First-principles data

With BEEF-vdW, we obtain for a neutral Ta-on-Nb antisite in Ti2Ta4Nb (P-1) (35-atom cell, from the pure elements) (remark: doubtful: it includes the strain energy of another functional's geometry) a formation energy of 0.07 eV.